1. aqueous cleavage of the Si-O bond of Si(OH)2(O⁻)-OSiH3 (a cluster model of SiO2 in an alkali) by H3PO4, microsolvated by 3 extra waters, 1 mol/L etchant, associative route: LC-ωPBE-D3(BJ)/SMD//B3LYP-D4 (remark: this method missed its lab check) Gibbs energy of activation at 25 °C taken as the largest increase from the reactants or any preceding minimum 63.2 kJ/mol, base-10 logarithm of the per-bond Eyring rate in s⁻¹ at 25 °C and an etchant concentration of 1 mol L⁻¹ 1.7
2. low-density a-InGaZnO4 model with ρ = 4.75 g·cm⁻³, O atom (bonded to 2 In, 1 Ga and 1 Zn at 1.86 to 2.31 Å), defect-free, melt-quenched sample 5: HSE06 on r2SCAN geometries (remark: such values missed their lab check; a learned potential made the glass) ¹⁷O QCC (C_Q) -2.11 MHz
3. a-HfO2 with 6.7 surface OH sites per nm², band of the O-H stretch of OH bonded to two Hf (the 3rd highest in wavenumber of 3 such; one mode per cell), cell area 1.2 nm²: rev-vdW-DF2 (remark: not checked against measurements; one small patch, and a learned potential made the glass) per-cell infrared absorption intensity for light polarized normal to the surface 4.3 km/mol
4. Al at the (10-12)[1-210] symmetric tilt grain boundary in hcp Ru, substituting for Ru, 2.92 solute atoms per nm²: PBEsol + Landauer transport (remark: the same calculation in r2SCAN missed its lab check on pure metals' clean boundaries; may not be converged) increase in resistance-area product over the clean boundary 0.038 fΩ m², RA product 0.582 fΩ m², 1 − T̄ (T̄ = mean electron transmission probability) 50.2 %, area-normalized Landauer conductance 0.8616 ×10¹⁵ S/m²
5. free-standing ZrO2 slab (parent phase: non-polar orthorhombic Pbcn, orientation: (111), cation layers: 8), indices in the a, b, c = 5.0, 5.6, 5.2 Å setting, adsorbate-free: one-shot HSE06 on r2SCAN+rVV10 orbitals and geometries (remark: not checked against measurements; the Pbcn crystal isn't quite a minimum; it may have no barrier to the lower form; only metastable) specific surface energy (mean of both faces) 1.21 J/m², energy measured from that of the bulk P21/c monoclinic structure 336.7 meV per cation
6. interstitially incorporated Cu in amorphous Sc2O3, net charge 0, mean of the cells: r²SCAN (remark: not checked against measurements; a learned potential made the glass; charge or spin leaves the guest in some cells) Em for migration 10 Å away from the lowest-energy site 1.33 eV
7. the reaction MoNF3* → MoF3* + N* on Mo/N-terminated β-Mo2N(001): rev-vdW-DF2 Mo–N distance in the transition state, breaking bond 2.76 Å, absolute value of the transition-state imaginary frequency, frozen slab 76 cm⁻¹, net charge on the adsorbate at the saddle point (Bader partitioning) -1.65 e, ZPE correction to the forward barrier -0.06 eV
8. amorphous SiO2 with a methylated surface, used as a model of SiOCH, having 2.8 Si-CH3 and 1.4 OH per square nanometer, reaction O-H* + SiH(NMe2)3 → O-Si(NMe2)3* + H2 (SiH(NMe2)3 = tris(dimethylamino)silane), 1.45 nm² supercell: ωB97M-V//r2SCAN+rVV10 (remark: r2SCAN+rVV10 missed its lab check on barriers; one patch of a glass that a learned potential made; the slab may have a lower form) activation barrier from the adsorbed state 1.87 eV, transition-state energy relative to the separated reactants 1.00 eV